Calculated properties

r2SCAN gives a neutral vacant Se site (Va(Se)) (next to 1 Cd and 3 Hg) in orthorhombic ordered Mg0.125Cd0.125Hg0.75Se (Amm2) (32-atom supercell) a calculated width of the largest electronic gap close to EF of 0.570 eV and a calculated energy separation between the highest filled and lowest empty states of 0.570 eV.